Calculated properties

Calculations on the decomposition of SiCl2OCH(CH3)2* into SiClOCH(CH3)2* and Cl* over Si/Ti-terminated TiSi2(131) in the C54 phase (lattice constants ordered a < b < c) with optB88-vdW//rev-vdW-DF2 (remark: the same calculation in rev-vdW-DF2 missed its lab check) yield an activation barrier relative to the adsorbed reactant of 0.01 eV.
With r²SCAN+rVV10//rev-vdW-DF2, we obtain for Ru(acac)3 adsorbed on Ru(0001) precovered with 5.7 NH per nm² (1.59 nm² cell, acac: acetylacetonate) (remark: the same calculation in rev-vdW-DF2 missed its lab check on clean surfaces) an adsorption energy ΔE_ads (exothermic negative) of -2.70 eV and a ΔΔE_ads vs. clean surface (positive = weaker binding) of 1.10 eV.